| Formula | Case | Theory | Remark | Result |
|---|---|---|---|---|
| an O vacancy with added N near the interface of amorphous Al2O3 on amorphous InGaZnO4 | 2.0 Å into the amorphous Al2O3 from interface 2 | HISS | one site in one model; the glass itself may hold the carrier; the same calculation in HSE06 missed its lab check | Et − Ev (0/-1), a-InGaZnO4 3.37 eV |
| near-interface oxygen vacancy in a-SiO2/a-InGaZnO4, structural model 2 | 2-coordinated site (all Si) in amorphous SiO2, 1.7 Å away from interface 1 | TASK | one site in one model; a metastable level in HSE06; a nearby site is lower; a lower state of another sort isn't counted; includes a wider rearrangement of the stack; not converged with the cell's size; the same calculation in HSE06 missed its lab check | Et − Ev (+2/+1), a-InGaZnO4 1.88 eV; Et − Ev (+1/0), a-InGaZnO4 0.72 eV |
| O-deficient site (V_O) with 2 H added, close to the a-HfO2/a-InGaZnO4 interface | within non-crystalline InGaZnO4, 6.3 Å from interface no. 1 | TASK | one site in one model; one charge is only metastable; the glass itself may hold the carrier; the passivant doesn't stay bonded at the defect; a nearby site is lower; a lower state of another sort isn't counted; includes a wider rearrangement of the stack; the same calculation in HSE06 missed its lab check | Et − Ev (+4/+3), a-InGaZnO4 3.33 eV |